HSE06 predicts that a pair made of a P atom occupying a Si lattice site and a Si vacancy (P_Si–V_Si) in zircon (ZrSiO4) (charge 0, spin 1/2, about Cs symmetry, nucleus: Si with 4 O at 1.62 to 1.64 Å, 4.32 Å from the atom with the most spin, mean of 2 alike) (remark: the isotropic part lacks core polarization) has a ²⁹Si isotropic hf coupling (Axx + Ayy + Azz)/3 of 0.58 MHz and an axial spin-dipolar term b of the ²⁹Si A-tensor (A∥ = a_iso + 2b) of -0.13 MHz.
HSE06 at r2SCAN's lattice predicts that an interstitial N atom (N_i) in cubic diamond (carbon) (orthorhombic C_2v center, charge q = -1) has a length of the shortest N–C bond at the defect center of 1.275 Å.
r2SCAN predicts that interstitial hydrogen in amorphous indium tungsten oxide (In:W = 5:1) (165-atom model no. 6, EF = E_CBM, chemical potential from ½H2) (remark: a learned potential made the glass; not checked against measurements; includes a lasting rearrangement of the glass) has a formation energy at the energetically preferred site for a hydroxyl beside a pair of trapped electrons, net charge -1 of -0.26 eV.
PBEsol gives layered h-Al0.67Sc0.33N (constrained flat) doped with 8.33 cat.% Hf and with C on 8.33% of the anion sites (unstressed, disorder represented by a single Al28Sc16Hf4C4N44 quasirandom cell) (remark: not checked against measurements) a lattice parameter a of 3.473 Å and a lattice parameter c of 4.363 Å.
ωB97M-V/SMD//B3LYP-D4 gives the Si–N bond-breaking reaction of Si(NHSiH3)(OH)2-NHSiH3 (a cluster representing silicon nitride) with HF and H3PO4 in water (3 more waters included explicitly, 1 mol dm⁻³ etchant with its components already associated, proceeds associatively) (remark: this method missed its lab check) an electronic complexation energy (reactant complex minus separated reactants) of -57.3 kJ mol⁻¹, a relative electronic energy of TS1 (Si–F formation and H transfer, separated reactants set to zero) of -36.4 kJ mol⁻¹, a ΔE_elec of the intermediate (adduct) vs. separated reactants of -90.2 kJ mol⁻¹, a ΔE_elec of the Si–N bond-breaking transition state TS2 vs. separated reactants of -65.8 kJ mol⁻¹ and an electronic energy of the exit-channel complex relative to the separated-reactant asymptote of -124.9 kJ mol⁻¹.
r2SCAN+rVV10//rev-vdW-DF2 predicts that the reaction cyclo[C(CHCH2)CHCHCHCH]* → cyclo[C(CHCH)CHCHCHCH]* + H* on Rh(100) (remark: the same calculation in rev-vdW-DF2 missed its lab check) has a forward barrier Ea,fwd, referenced to the adsorbed reactant of 0.47 eV.
rev-vdW-DF2//r2SCAN+rVV10 predicts that the reaction NH3(g) → NH2* + H* (dissociative adsorption; NH2 goes to the Al atom and H to the N atom) at two top atoms that face each other across a trough (bare Al and bare N) on clean AlN (10-10) facet (1.23 nm² slab cell) (remark: not checked against measurements) has an energy of adsorption before reaction, with negative values for bound states of -1.82 eV and a reaction energy relative to the separated reactants of -1.93 eV.
r2SCAN gives an O atom (bonded to 2 In and 2 Zn; 3.74 Å from the defect) at an O vacancy holding two H (charge +2; as one H on metal and a hydroxyl; the missing O was bonded to 1 In and 3 Zn; nearest metals Zn at 1.9 Å, Zn at 2.0 Å, In at 2.2 Å, Zn at 2.2 Å and Zn at 2.8 Å) in amorphous In-Zn oxide (In:Zn = 1:2) (remark: not checked against measurements; a learned potential made the glass; without the cell's charged background, about 0.2 eV higher per unit of positive charge; with the core hole its sign may differ) an initial-state O 1s core-level binding energy shift relative to the O average in the defect-free film of 0.11 eV and an initial-state contribution to the O 1s binding energy shift, referenced to the same atom with no defect present of 0.14 eV.
HSE06 predicts that a pair made of a S atom occupying an As lattice site and an interstitial H atom (S_As–H_i) in zinc-blende gallium arsenide (charge +1, spin 1/2, about C3v symmetry, nucleus: H with 1 S at 1.60 Å and 1 Ga at 1.76 Å, part of the defect, 1.6 Å from the atom with the most spin) (remark: this charge is never the stable one) has a ¹H HFC Axx (principal value of smallest magnitude) of 170 MHz, an intermediate-magnitude principal value of the ¹H hyperfine tensor of 170 MHz and a strongest principal component of the ¹H hyperfine interaction of 222 MHz.
HSE06 gives a regular As-As bond near the interface of Al2O3 on As-terminated GaAs(001) (1.5 Å into the GaAs from interface 2, the lower As-terminated (001) face of GaAs against Al2O3, total charge +1, reaction: among the atoms of As-H-As, a step that breaks As-H, As-As and O-Al and forms As-As, As-Al and O-H) (remark: one path at one site in one model; an end point may not be fully relaxed; the products have a lower arrangement; not checked against measurements) an energy of reaction (final minus initial state) of 1.91 eV.
ωB97M-V//ωB97X-D3(BJ) gives gaseous GeCl2(hfac) (name: dichloro(hexafluoroacetylacetonato)germanium) (remark: not checked against measurements) an IE_ad of 7.42 eV.
rev-vdW-DF2 predicts that Si3H8 adsorbed on Si-terminated IrSi(011) (b < a < c) precovered with 5.1 F nm⁻² (simulation cell of 1.57 nm² in the surface plane) (remark: an adsorbed state may be short-lived; it may split as it lands) has a net Bader charge of the adsorbate of 0.30 e, a ΔΦ (after minus before adsorption) of -0.76 eV and an upper end of the adsorbate's harmonic vibrational spectrum of 2202 1/cm.
ωB97M-V//ωB97X-D3(BJ) predicts that the encounter complex of AlCl3 and CH3C(O)OH in the gas-phase protolysis yielding Al(CH3C(O)O)Cl2 and HCl (singlet state) (remark: not checked against measurements) has an enthalpy relative to the separated reactants at 298 K of -149.7 kJ mol⁻¹.
ωB97X-D3(BJ) gives Sn(CH3)F3 + HF → SnF4 + CH4 (gas-phase protonolysis) a Sn-F distance (new bond, first product) of 1.88 Å, a MBO of the newly formed Sn–F bond in product 1 of 0.91, a Hirshfeld stockholder charge on the first product's tin atom of 0.98 e, a new H–C bond length in the second product of 1.10 Å and a Mayer's bond order for the new hydrogen-carbon bond in the second-listed product of 1.00.
HSE06 on r2SCAN geometries predicts that InAlP2 (P-4m2) containing 1.4×10²¹ Ge atoms/cm³ in place of 12.5% of the In atoms (long-range-ordered alloy, regularly spaced neutral dopants, constrained to the pristine r2SCAN cell, no SO coupling) (remark: not checked against measurements) has a calculated average majority-spin in-gap impurity band energy relative to the VBM of 1.81 eV, a calculated in-gap impurity band minimum above the VBM (majority spin) of 1.38 eV, a calculated energy from the top of the valence band to the top of the majority-spin impurity band within the bandgap of 1.91 eV, a filling fraction of the dopant-induced majority-spin band in the gap of 100 %, a Ge site-projected character of the majority-spin impurity band (IB) within the bandgap of 29 % and an in-gap IB weight on the NN atoms of Ge (majority spin, ↑) of 42 %.
B3LYP-D4/C-PCM predicts that the first activated complex formed as HCl splits the gallium–oxygen bond of GaCl2(H2O)-OGa(OH)2(H2O) (a cluster mimicking Ga2O3) in aqueous solution (3 further explicit waters, etchant at 1 mol/L, its parts already together, a path on which the metal first binds the new group; at this point: Ga-Cl forms) has a r(Ga–O_leaving) of 1.928 Å, an imaginary frequency (absolute value) of 72 1/cm, a Ga···Cl distance for the bond being formed of 2.798 Å and a forming bond–leaving group bond angle of 74 deg.
ωB97X-D3(BJ) predicts that the reactant complex of the gas-phase ligand exchange InHF2 + BH3 → InH2F + BH2F (singlet) has a distance between the In and F atoms whose bond is broken in the reaction of 1.93 Å, a bond order (Mayer) of the In–F bond broken on going from reactants to products of 0.89, a distance between the B and H atoms whose bond is broken in the reaction of 1.30 Å, a bond order (Mayer) of the B–H bond broken on going from reactants to products of 0.59, a r(In–H) for the bond made in the reaction of 1.94 Å and a Mayer bond order for the indium–hydrogen bond established in the course of the reaction of 0.35.
HISS gives Re on Ga's site in CuAu-I ordered InGaAs2 in P-4m2 (net spin 1 μB at charge +1 and 0 μB at charge 0) a ΔQ (+1/0) of 1.22 amu^½ Å and a largest shift in atomic position between the relaxed +1 and 0 charge states of 0.03 Å.
optB88-vdW//rev-vdW-DF2 gives *CH3CH2OH → *CH2CH2OH + *H on PF3*-precovered Ru(0001), 2.9 PF3* nm⁻² (simulation cell of 1.02 nm² in the surface plane) (remark: the same calculation in rev-vdW-DF2 missed its lab check on clean surfaces' barriers) a forward barrier Ea,fwd, referenced to the adsorbed reactant of 0.73 eV, a reverse activation energy relative to the separately adsorbed products of 0.75 eV and a transition-state energy relative to that on the clean surface, both referenced to the gas phase of -0.22 eV.
ωB97M-V//ωB97X-D3(BJ) predicts that the gas-phase ion-pair formation e⁻ + Ru(CO)(tBu-dad) → Ru(CO)⁺ + tBu-dad⁻ + e⁻ (tBu-dad: 1,4-di-tert-butyl-1,4-diazabutadiene) (remark: not checked against measurements; far from the other functionals; a ground state's spin is unsure) has a thermochemical threshold at 0 K of 9.67 eV.
ωB97X-D3(BJ) predicts that the gas-phase protonolysis TS for AlH(CH3)2 + CH3SH → Al(CH3S)(CH3)2 + H2 (reaction path with spin multiplicity 1) has an imaginary frequency ν‡ (absolute value) of 1062 1/cm, a r_Al–H (extra reactant–reactant bond) of 1.86 Å, a MBO(Al–H) for the additional bond between reactants 1 and 2 of 0.19 and a Hirshfeld charge of the first reactant fragment of -0.06 e.
r2SCAN on r2SCAN+rVV10 geometries gives intact adsorbed HCHO on amorphous SiO2 surface with OH at an areal density of 4.1 nm⁻² (surface concentration Γ = 0.69 nm⁻²) (remark: one small patch, and a learned potential made the glass; the surface is metastable, as it has a lower form; at best metastable, as a reacted form is lower) a vacuum level (VL) shift due to the adsorbate, referenced to the adsorbate-free surface of 0.28 eV.
r2SCAN gives a Hf atom occupying an Al lattice site (Hf_Al) in rhombohedral lanthanum aluminate in R-3c, No. 167 (charge state +1) (remark: such values missed their lab check) a mean initial-state O 1s binding energy shift of 6 atoms at 2.0 Å from the defect centre, relative to the pristine crystal of 0.51 eV.
r2SCAN predicts that an O atom (bonded to 2 Ga and 1 Zn at 1.86 to 2.02 Å) in amorphous InGaZnO_x (In/Ga/Zn molar ratio 1/2/1) (pristine structure from quench run 7) (remark: such values missed their lab check; a learned potential made the glass; the sign means little, as η is near 1) has a ¹⁷O NMR quadrupolar coupling parameter C_Q of 3.58 MHz and a ηQ of 0.90.
r2SCAN on HSE06 geometries predicts that an Os atom occupying a Si lattice site (Os_Si) in β-silicon nitride (charge +2, spin 1, about Cs symmetry, nucleus: Si with 4 N at 1.71 to 1.79 Å, 3.1 Å from the atom with the most spin, mean of 2 alike) (remark: the ground state is unsure; the isotropic part lacks core polarization) has a ²⁹Si isotropic hf coupling (Axx + Ayy + Azz)/3 of -6.97 MHz and an axial spin-dipolar term b of the ²⁹Si A-tensor (A∥ = a_iso + 2b) of -0.94 MHz.
LAK on r2SCAN geometries predicts that an O atom (bonded to 1 In and 2 Ga; 3.64 Å from the defect) at interstitial H (charge -1; as H on metal; nearest metals In at 1.8 Å, In at 2.0 Å, Ga at 2.4 Å, Ga at 3.3 Å and Ga at 3.6 Å) in amorphous In-Ga mixed oxide with a molar In-to-Ga ratio of 2:1 (remark: such values missed their lab check; a learned potential made the glass; usually not the lowest form at this charge) has a ¹⁷O NMR quadrupolar coupling parameter C_Q of 2.63 MHz.
G0W0@ωB97X-D3(BJ)//ωB97X-D3(BJ) predicts that gaseous SrO (name: strontium monoxide) (remark: not checked against measurements) has a binding energy of occupied level 2, counted from the highest, with levels of like energy grouped of 6.2 eV and a binding energy of occupied level 3, counted from the highest, with levels of like energy grouped of 21.6 eV.
HSE06 predicts that a pair made of a B atom occupying a C lattice site and a C vacancy (B_C–V_C) in β-silicon carbide (3C polytype, charge 0, spin 1/2, about Cs symmetry, nucleus: Si with 3 C at 1.87 to 1.92 Å, with the most spin) (remark: the isotropic part lacks core polarization) has an eigenvalue of A(²⁹Si) closest to zero of -137 MHz, a ²⁹Si hyperfine parameter A2 (principal values ordered by magnitude) of -140 MHz and a largest-magnitude principal component of A(²⁹Si) of -201 MHz.
harmonic transition-state theory on rev-vdW-DF2 gives the C6H6* → c-[CCHCHCHCHCH]* + H* step on the Pt(111) slab (remark: this method missed its lab check on barriers) a log10(kf/s⁻¹) at 200 °C of -1.3, a log10(kf/s⁻¹) at 300 °C of 1.4, a log10(kf/s⁻¹) at 400 °C of 3.2, a log10(k_rev/s⁻¹) at 300 °C, per site at unit coverages of 7.4 and a log10 of the probability of reaction per surface impingement from the gas at 300 °C of 0.0.
r2SCAN predicts that In2O3 in Ia-3 (bixbyite-type structure, in tension along [111], other stresses relaxed) has a lateral strain ε_lat normal to the plane containing the load axis and [2-1-1] at 1% longitudinal tensile strain of -0.3 %, a lateral strain ε_lat normal to the plane containing the load axis and [2-1-1] at 2.5% longitudinal tensile strain of -0.8 %, a lateral strain ε_lat normal to the plane containing the load axis and [2-1-1] at 5% longitudinal tensile strain of -1.5 %, a lateral strain ε_lat normal to the plane containing the load axis and [2-1-1] at 7.5% longitudinal tensile strain of -2.2 %, a lateral strain ε_lat normal to the plane containing the load axis and [2-1-1] at 10% longitudinal tensile strain of -2.7 % and a lateral strain ε_lat normal to the plane containing the load axis and [2-1-1] at 12.5% longitudinal tensile strain of -3.2 %.
HSE06 on r2SCAN geometries gives an O atom (bonded to 1 In and 2 Ga at 1.85 to 2.19 Å) in amorphous In-Ga mixed oxide with a molar In-to-Ga ratio of 1:1 (pristine structure from quench run 8) (remark: such values missed their lab check; a learned potential made the glass) a ¹⁷O NMR quadrupolar coupling parameter C_Q of 3.09 MHz.
r2SCAN ΔSCF on r2SCAN+rVV10 geometries predicts that a Si atom (in SiH; bonded to H, and to 4 Ta of the surface) of the adsorbed product of the step SiH3* → SiH2* + H* (earlier: SiH4 dissociates at its bond to H) on adsorbate-free Ta(110) (surface concentration Γ = 0.81 nm⁻²) (remark: not checked against measurements; the product may have lower forms) has a XPS chemical shift of Si 2p3/2 vs. Si bonded to 4 H in SiH4(g) (adsorbate-free surface work function added) of -3.47 eV, an initial-state Si 2p3/2 binding energy shift (vs. Si bound to 4 H in gaseous SiH4, work function of the adsorbate-free surface added) of 0.54 eV and a final-state (FS) term of the Si 2p3/2 CLS (ref. Si bound to 4 H in SiH4 gas, adsorbate-free surface WF added) of -4.01 eV.